Computed values

When Na2LiS3 (Amm2) (-1% biaxial strain in the (001) plane) is calculated with DFT-r2SCAN, the effective mass of electrons is 0.33 m_0.
Experimentally, ZrC (fcc, Fm-3m) has a formation enthalpy of -184.6 kJ/mol (298 K). When zirconium(IV) carbide (P63/mmc) (started as NiAs type) is calculated with DFT-PBE, the formation energy from the elements is -0.38 eV/atom.